Simulation summary

Within EAM (force field), AgNi3Co4 [P-4m2, #115] is found to have a G_Hill of 52.52 GPa, a Young's modulus (Voigt–Reuss–Hill average) of 140.7 GPa, a C11 of 184.9 GPa, a C12 of 126.9 GPa, a C13 of 128.3 GPa and a C33 of 181.5 GPa. Within PET-OMAD-S (machine-learned potential), Al3Y4N7 [R3m, #160] (remark: without LO-TO splitting) is found to have a highest-frequency Γ mode without LO–TO splitting of 663 1/cm.